Computed values

Crystal, Symmetry, Case, Functional, Remark, Valence band maximum below the vacuum level [eV]
BiSbTe3, P2/m, (001)-oriented surface, r2SCAN+rVV10, -, 5.4
Sr3Al2O6, I4/mmm, (001) surface, DFT (r2SCAN), -, 3.7
CuAl3P2Se2, P-4m2, (001) surface, DFT (r2SCAN), -, 6.1
orthorhombic chromium(III) vanadate, Cmcm, (011)-oriented surface, DFT (r2SCAN), -, 6.8
Li2CaSiS4, I-42m, (100) surface, DFT (r2SCAN), -, 6.7
Ag2MgGeO4, Pc, (010) surface, DFT (r2SCAN), -, 5.4
Ge2Te3, C2/c, (001)-oriented surface, DFT (r2SCAN), -, 5.3
LiGaMo2O8, P-1, (10-1)-oriented surface, DFT (r2SCAN), -, 8.1
Ba2BiSbO6, R-3, (10-14)-oriented surface, DFT (r2SCAN), -, 5.5
Mg3SeS2, Cc, (010) surface, DFT (r2SCAN), -, 6.6
chalcopyrite BeSnP2, -, (100)-oriented surface, r2SCAN+rVV10, -, 5.5
Be4TeO7, F-43m, (110)-oriented surface, DFT (r2SCAN), -, 7.9
YAlTeO6, P-31c, (10-12)-oriented surface, DFT (r2SCAN), -, 6.6
barium trimolybdate (BaMo3O10), P21/c, (100)-oriented surface, DFT (r2SCAN), -, 7.6
rock-salt CaTe, Fm-3m, (100) surface, r2SCAN+rVV10, -, 4.9
skutterudite Sn3Ir2Te3, -, (10-11)-oriented surface, DFT (r2SCAN), -, 5.0
K2Pd3S4, Fddd, (001)-oriented surface, r2SCAN+rVV10, -, 4.0
Mg4HgS5, R3m, (11-20)-oriented surface, r2SCAN+rVV10, -, 6.0
Rb2WO4, Pnma, (013) surface, DFT (r2SCAN), -, 6.5
KCuSe, P63/mmc, (11-24)-oriented surface, r2SCAN+rVV10, -, 3.3
ScGa3N4, Cm, (010)-oriented surface, DFT (r2SCAN), -, 5.1
InAlSb2, P-4m2, (112)-oriented surface, r2SCAN+rVV10, -, 5.0
K2TiF6, P-3m1, (0001) surface, r2SCAN+U+rVV10, -, 8.5
orthorhombic indium orthovanadate, -, (011)-oriented surface, DFT (r2SCAN), -, 7.9
HgGa4As4S, I-4, (120)-oriented surface, r2SCAN+rVV10, -, 5.2
KHg(OCN)3, Pnma, (210)-oriented surface, DFT (r2SCAN), -, 6.2
Tb2(CN2)NBr, Cmmm, (201)-oriented surface, DFT (r2SCAN), 4f levels left out, 4.5
Sr2ZnSbP, Cmc21, (010)-oriented surface, r2SCAN+rVV10, -, 2.9
Rb4PbP2Se8, Ibam, (121) surface, r2SCAN+rVV10, -, 4.4
monazite-type bismuth orthophosphate, -, (011)-oriented surface, DFT (r2SCAN), -, 7.5
nickel(II) metavanadate (NiV2O6), P42/mnm, (100)-oriented surface, r2SCAN+U, -, 7.8
SnGe2O6, P42/mnm, (101)-oriented surface, r2SCAN+rVV10, -, 8.2